Simulation summary

formula  case  method  remark  IR intensity increase ΔI per cell, as one line of the same peak height [km/mol]
alpha-cristobalite SiO2 (101) surface carrying 4.9 × 10¹⁴ single silanols/cm²  gain peak (mostly the antisymmetric N-C stretch of CH2 bonded to C and N; the lower in wavenumber of 2 such) in the infrared difference spectrum (after less before, reacting groups only, field normal to the surface, 20 cm-1 line width) of the step O-H* + Hf(NEt2)4 → O-Hf(NEt2)3* + HNEt2, slab model with a cell area of 1.6 nm²  r²SCAN+rVV10  not checked against measurements; the product may have lower forms  19
otherwise hydrogen-saturated 2×1 silicon (001) surface  gain peak (mostly the symmetric C-H stretch of CH3 bonded to Si) in the infrared difference spectrum (after less before, reacting groups only, field normal to the surface, 20 cm-1 line width) of the step SiH3CH3(g) → SiH3* + CH3* (at the two atoms of one dimer (bare Si and bare Si)), slab model with a cell area of 2.4 nm²  r²SCAN+rVV10  not checked against measurements; the product may have lower forms  1.8